Calculated properties

| Formula | Method | Remark | Result |
|---|---|---|---|
| lattice diffusion of Zr in Mo | GGA-PBEsol | the same calculation in r2SCAN missed its lab check | substitutional zirconium energy relative to the most stable zirconium state there 0.00 eV; energy of the Zr–vacancy complex on Mo sites above the most stable Zr configuration there 2.82 eV |
| Zr diffusion along the Σ11 symmetric tilt grain boundary of fcc Al with boundary plane (113) and tilt axis [1-10] | RPBE | the same calculation in r2SCAN missed its lab check | substitutional zirconium energy relative to the most stable zirconium state there 0.00 eV; energy of the Zr–vacancy complex on Al sites above the most stable Zr configuration there 0.58 eV |